Simulation summary

ScAl (space group Pm-3m), Mn atom occupying an Al lattice site (Mn_Al) by optB86b-vdW on r2SCAN geometries => magnetic moment of Mn 0 μB